With r2SCAN, we obtain for YMg7Ag5 [Imm2] an Y 4d orbital occupancy per atom of 2.5, an Y 4d-band center vs. E_F (occupied states) of -1.37 eV, an Ag 4d orbital occupancy per atom of 9.9 and an Ag 4d-band center vs. E_F (occupied states) of -5.22 eV.
Calculations on Sr4CrRe2O12 [R-3m, #166] with r2SCAN+U yield a Cr 3d orbital occupancy per atom of 4.1, a Cr 3d-band center vs. E_F (occupied states) of -3.84 eV, a Re 5d orbital occupancy per atom of 4.0, a Re 5d-band center vs. E_F (occupied states) of -7.16 eV, an O 2p orbital occupancy per atom of 5.0 and an O 2p-band center vs. E_F (occupied states) of -4.81 eV.